DFT results

PET-MAD-S 1.6 (machine-learned potential) run on C7Si5 in No. 6 finished: atomic volume = 9.3 A^3/atom
PBEsol run on GaInSbAs in No. 8, 1.5 GPa finished: atomic volume = 27.7 A^3/atom
PBEsol+DMFT run on RuCo2NiPtAl5 in Amm2 finished: maximum long-time d-shell magnetic moment in the paramagnetic phase = 0.255 μ_B, maximum instantaneous local moment of a d shell = 1.347 μ_B, effective mass enhancement = 1.337
PET-OMat-S (machine-learned potential) run on PtCo5 in P-62m finished: lowest zone-center optical phonon frequency (negative if imaginary) = 142.8 cm^-1
PBEsol run on rhenium trioxide (ReO3) in No. 191 finished: lowest zone-center optical phonon frequency (negative if imaginary) = -61.56 cm^-1
r2SCAN+D3(BJ) run on C18H10Cl2 in No. 2, 4 GPa (remark: doubtful: two programs disagree under rVV10) finished: hole effective mass mh* harmonically averaged over directions = 1.901 mₑ
SCAN run on kotulskite (palladium monotelluride) in No. 194, shear strain of +3.38% between the [0001] and [1-100] directions finished: near-Fermi-level density of states (DOS, window half-width ≈ 0.2 eV) = 0.490 states/eV per atom, mean magnitude of the group velocity on the Fermi surface = 6.091 10⁵ m/s
HSE06@PBE run on Hf3SrBa2O9 in No. 123 finished: calculated Eg = 5.40 eV
HISS+SOC run on Nb7Ta in No. 139 finished: near-Fermi-level density of states (DOS, window half-width ≈ 0.2 eV) = 1.152 states/eV per atom
PBEsol+DMFT run on Ni6CoFe in No. 123 finished: maximum long-time d-shell magnetic moment in the paramagnetic phase = 2.532 μ_B, maximum instantaneous local moment of a d shell = 2.760 μ_B
SevenNet-0 (machine-learned potential) run on Sn2SiGe2 in No. 160, under biaxial strain of +1.2% in the (0001) plane finished: atomic volume = 28.1 A^3/atom
PBEsol run on Nb5TiC3 in No. 146 finished: near-Fermi-level density of states (DOS, window half-width ≈ 0.2 eV) = 0.632 states/eV per atom
HSE06@PBE run on Ga4TeSe2S in No. 156 finished: calculated Eg = 1.04 eV
SevenNet-l3i5 (machine-learned potential) run on GaCo3Mg2 in No. 166 (remark: without LO-TO splitting) finished: maximum zone-center phonon frequency (no LO-TO splitting) = 316 cm^-1
HSE06 run on Zn5CdSTe3Se2 in No. 6 finished: calculated lowest direct bandgap = 1.652 eV
HSE06 run on SrZrO3 in Cmcm finished: calculated Eg = 5.10 eV